Computed values

We ran HSE06 on r2SCAN geometries on an O atom (bonded to 3 Ga; 3.58 Å from the defect) at an O vacancy (charge +2; the missing O was bonded to 1 In, 1 Ga and 1 Zn; nearest metals Zn at 2.5 Å, In at 2.8 Å, Ga at 2.9 Å, Ga at 3.2 Å and Zn at 3.3 Å) in a-InGaZnO (In:Ga:Zn = 1:2:1) (remark: such values missed their lab check; a learned potential made the glass) and found that its ¹⁷O NMR quadrupolar coupling parameter C_Q is 5.27 MHz.